Crystal & Symmetry & Method & Remark & Maximum zone-center phonon frequency (no LO-TO splitting) [cm⁻¹] \\
\hline
SrCa3(CO3)4 & R32 & r2SCAN & has imaginary modes; without LO-TO splitting & 1472 \\
Ag1 O8 V3 & P2$_1$/m & r2SCAN & has imaginary modes; without LO-TO splitting & 1012 \\